At the r2SCANh level, Sr7Ag7CuHg(AsO4)8 (Cm) shows a calculated band gap with SOC of 1.42 eV, a ρ_calc of 5.57 g/cm^3 and a formation energy ΔEcp relative to the most competing phases of 53 meV per atom.

According to r2SCANh, Sr8Bi12O25 (Pmm2) has a calculated band gap with SOC of 1.61 eV, a ρ_calc of 7.33 g/cm^3 and a formation energy ΔEcp relative to the most competing phases of 15 meV per atom.

According to HSE06, Sr7Sn23Sb2O32 (P1) has a calculated band gap with SOC of 1.44 eV and a formation energy ΔEcp relative to the most competing phases of 115 meV per atom.

At the HSE06 level, Cs4Rb8Cu12V7SbO32 (R3m) shows a calculated band gap with SOC of 3.30 eV.

At the HSE06 level, LiLaMgAlN3 (C2/m) shows a calculated band gap with SOC of 2.91 eV and a formation energy ΔEcp relative to the most competing phases of 85 meV per atom.

According to HSE06, Cu4Ga3BTe8 (C2) has a calculated band gap with SOC of 1.25 eV.

At the HSE06 level, MoTe5O18 (Pc) shows a calculated band gap with SOC of 3.08 eV.

At the HSE06+D3 level, (NH4)8IrO4(IO4)7 (P-4) shows a calculated band gap with SOC of 2.40 eV, a ρ_calc of 3.24 g/cm^3 and a formation energy ΔEcp relative to the most competing phases of 366 meV per atom.

At the r2SCANh level, Ca24PtSn3O32 (Pm-3m) shows a calculated band gap with SOC of 3.76 eV, a ρ_calc of 3.94 g/cm^3 and a formation energy ΔEcp relative to the most competing phases of 9 meV per atom.

According to r2SCANh, Ag14CuIn6Ga7O28 (P-3) has a calculated band gap with SOC of 1.25 eV, a ρ_calc of 7.30 g/cm^3 and a formation energy ΔEcp relative to the most competing phases of 52 meV per atom.

According to HSE06, NaLi5Ga7AlSb2Te12 (P1) has a calculated band gap with SOC of 1.71 eV.

According to HSE06, K12BaY13SbS25 (P1) has a calculated band gap with SOC of 2.00 eV.